Hg2SSe (space group P3m1) was studied in PET-OMat-S (machine-learned potential) (remark: without LO-TO splitting), where its highest zone-center phonon frequency equals 223 cm⁻¹.

Within DFT-r2SCAN, monoclinic Ti2ZrMoC4 (space group No. 12) ((001) biaxial strain, ε = +0.75%) is found to have a lattice constant a of 10.45 Å, a lattice constant b of 3.159 Å, a lattice constant c of 5.412 Å, a density of 6.249 g/cm³, a mean distance to the nearest neighbour of 2.182 Å and a shortest distance from C to its first shell of neighbours of 2.147 Å.

Within PET-OMat-S (machine-learned potential), HfZrWMo3 (space group R3m) is found to have a shear modulus (Hill average) of 62.36 GPa, a Young's modulus (Hill average) of 168.9 GPa, an elastic constant C11 of 279.2 GPa, an elastic constant C12 of 152.2 GPa, an elastic constant C13 of 145.1 GPa and an elastic constant C33 of 300.0 GPa.

Within DFT-PBEsol, orthorhombic Ta2O5 (space group No. 65) (uniaxial strain ε = -0.8% along [100]) is found to have a hole mass (harmonic mean over directions) of 2.167 m_e.

Within DFT (LDA), trigonal SiC (space group No. 156) is found to have a density of states at the Fermi level of 0.222 states/eV per atom.

Within DFT-PBEsol, orthorhombic ordered Hf0.75Zr0.25O2 (space group No. 38) (uniaxial strain ε = +3% along [001]) (remark: without LO-TO splitting) is found to have a highest zone-center phonon frequency of 691 cm⁻¹.

rhombohedral GeSb2Te4 (space group No. 166) ((0001) biaxial strain, ε = +0.5%) was studied in DFT-PBEsol, where its calculated band gap equals 0.0 eV.

Within rev-vdW-DF2, monoclinic PbSnS2 (space group No. 8) is found to have a density of 6.346 g/cm³, a mean distance to the nearest neighbour of 2.881 Å, a lattice constant a of 13.81 Å, a lattice constant b of 4.161 Å, a lattice constant c of 7.215 Å and a β of the conventional cell of 100.0 °. When PbSnS2 (teallite, Pnma) is measured, the density is 6.36 g/cm³ (measured specific gravity).

Within rev-vdW-DF2, Pb7GeO8 (space group Cm) (on the lattice of Sn7GeO8) is found to have a mean distance to the nearest neighbour of 2.209 Å and a mean distance from the Pb site to its 4 nearest neighbours of 2.369 Å.

Within PBE+U, monoclinic Cs2V2Al2O7 (space group No. 8) is found to have a net magnetic moment of 0.0 μB per atom.

CdMn2ZnTe4 (space group R3m) (+0.8% uniaxial strain along [11-20]) was studied in SevenNet-l3i5 (machine-learned potential), where its volume equals 33 Å³ per atom.

monoclinic Cr3Te4 (FM state) was studied in DFT-r2SCAN, where its net magnetic moment equals 1.4 μB per atom. Experiment gives Cr3Te4 (monoclinic, C2/m) a saturation moment per atom of 0.986 μB.